Computed values

When the CdTe(110) (F4̄3m)/SrN₂O₆(110) (Pa3̄) heterojunction is calculated with r2SCAN+rVV10 with HSE06 band edges, the hole barrier from CdTe into SrN₂O₆ is 3.77 eV and the electron barrier from SrN₂O₆ into CdTe is -0.72 eV.

When the Sb₂S₃(100) (Pnma)/PdSe₂(001) (Pbca) heterojunction is calculated with r2SCAN+rVV10 with HSE06 band edges, the hole barrier from Sb₂S₃ into PdSe₂ is -0.75 eV.